bare Co(0001) slab, surface Co atom (bonded to 9 Co, and to Cl of the adsorbate; 0.1 Å above the adsorbate-free surface's top heavy atom; one of 6 alike) beside reacted MoCl5 (split into Cl4Mo (on Co) and Cl (on Co)), coverage 1.19 per nm²
functional: RPBE ΔSCF on r2SCAN+rVV10 geometries
remark: its lab check passed, but had no case like this; its calibration, in a metal, may not carry over; other products may be lower; about the mean of a spin-split line
Co 2p3/2 core-level binding energy (CLBE, Fermi-level reference, aligned to one measured peak): 778.06 eV